Calculated properties

CaSe2 [I4/mcm] | HSE | calculated smallest direct band-gap energy Eg,dir 2.54 eV | calculated band-gap energy (incl. SOC) 1.25 eV
monoclinic PuScBr5 [P21/m] | r2SCAN+rVV10 | calculated smallest direct band-gap energy Eg,dir 0.20 eV | calculated band-gap energy (incl. SOC) 0.18 eV
MgInGaS4 [I-4] | HSE | calculated smallest direct band-gap energy Eg,dir 3.34 eV | calculated band-gap energy (incl. SOC) 3.31 eV
trigonal HfIn2F6 [P-3m1] | r²SCAN | calculated smallest direct band-gap energy Eg,dir 2.45 eV | calculated band-gap energy (incl. SOC) 1.28 eV